Calculated properties

## tetragonal La₂Rh₄ZnGe₃ (space group P4̄m2, No. 115), neutral Rh_Ge (4-fold site), supercell size: 30 atoms, reference: pure elements
PET-OMAD-S (machine-learned potential) results
formation enthalpy: 1.1 eV

## AlB2-type MoB₂, Al_Mo, 1 out of 8
r2SCAN meta-GGA results
energy of substitution: 0.5 eV

## tetragonal MgPd₁₄In (space group P4/mmm, No. 123), neutral V_Pd (site 2 of 5), simulation box of 32 atoms
r2SCAN meta-GGA results
density of states within about 0.4 eV of the Fermi energy: 1.051 states/eV per atom

## hexagonal Ca₄Mg₃H₁₄ (space group P6̄2m, No. 189), neutral Ca_Mg, supercell size: 63 atoms, reference: pure elements
DFT-LDA results
remark: doubtful: it includes the strain energy of another functional's geometry
formation enthalpy: -0.8 eV

## monoclinic Li₃SbNi₂O₆ (space group C2/m, No. 12), neutral Li_Ni, simulation box of 36 atoms
TASK results
net μ_spin per cell: 9 μB
maximum spin magnetic moment on a single atom: 1.654 μB

## tetragonal HfSiO₄ (space group I4₁/amd, No. 141), Sn_Si, 1 out of 8
r2SCAN meta-GGA results
lattice parameter a: 6.606 Å
cell parameter along the c axis: 6.079 Å
⟨d_NN⟩ (dopant site, 4-fold coordination): 1.898 Å
volume change per atom: 2.538 %

## Mg₅Rh₆Bi, (010) slab, approximately 13 Å thick, {110} in cubic notation, with lithium replacing the outermost magnesium
DFT (PBEsol) results
mean nearest-neighbour distance: 2.618 Å
thickness between the outermost atoms: 11.32 Å
substituent–host nearest-neighbor distance in the film: 2.593 Å

## cubic Mg₇Sc (space group Fm3̄m, No. 225), neutral V_Sc, in the scandium-rich limit, using a cell of 64 atoms
HSE06 hybrid DFT results
remark: doubtful: it includes the strain energy of another functional's geometry
formation enthalpy: 1.0 eV